Computed values

a-InGaZnO4 (low density, 5.24 g/cc), O atom (bonded to 2 In and 2 Ga; 3.12 Å from the defect) at an O vacancy (charge 0; the missing O was bonded to 2 Ga and 1 Zn; nearest metals Ga at 1.4 Å, Ga at 1.6 Å, Zn at 2.2 Å, Ga at 3.3 Å and In at 3.3 Å) by HSE06 on r²SCAN geometries (remark: such values missed their lab check; a learned potential made the glass) => ¹⁷O QCC (C_Q) 3.91 MHz